| crystal | symmetry | system | theory | remark | ⁷³Ge NQCC (eQV_zz/h) [MHz] | Voronoi spin population of the atom [electrons] |
|---|---|---|---|---|---|---|
| alpha-quartz germanium(IV) oxide | P3121 | Mg_{Ge} center, charge +2, spin 2, about C1 symmetry, nucleus: Ge with 4 O at 1.74 to 1.80 Å, 1.8 Å from the atom with the most spin | DD-PBE0 on HSE06 geometries | a lower, rearranged state exists; the ground state is unsure | -15.1 | -0.007 |